Q: What does HSE06 give for HfAuAl (P-62m) (remark: doubtful: it includes the strain energy of another functional's geometry)?
A: The ΔH<sub>f</sub> is -0.63 eV per atom.

Task: estimate the PBEsol result for Sc<sub>8</sub>Pd<sub>4</sub>AgHgIn<sub>2</sub> (P2/m, no. 10).
Answer: ΔH<sub>f</sub> -0.64 eV per atom

Task: estimate the SevenNet-l3i5 (machine-learned potential) result for In<sub>3</sub>Ga<sub>4</sub>Ge<sub>2</sub> (indium gallium germanide) (P-62m, no. 189).
Answer: ΔH<sub>f</sub> 0.07 eV per atom

Q: What does r²SCAN give for Rb<sub>2</sub>OsO<sub>4</sub> (rubidium osmium oxide) (I-42m, no. 121)?
A: The ΔH<sub>f</sub> is -1.46 eV per atom.

Task: estimate the PBEsol result for In<sub>2</sub>B<sub>4</sub>SbAs<sub>5</sub> (Cm, no. 8).
Answer: ΔH<sub>f</sub> 0.19 eV per atom

Q: What does HSE06 give for Ca<sub>2</sub>Pb<sub>2</sub>Te<sub>3</sub>S (I4/mmm, no. 139)?
A: The ΔH<sub>f</sub> is -1.17 eV per atom.

Task: estimate the HSE06 result for Hf<sub>2</sub>SiGeO<sub>8</sub> (I-4m2, no. 119).
Answer: ΔH<sub>f</sub> -3.07 eV per atom

Q: What does SevenNet-0 (machine-learned potential) give for La<sub>2</sub>OSe<sub>2</sub> (Cmc2<sub>1</sub>, no. 36)?
A: The ΔH<sub>f</sub> is -2.57 eV per atom.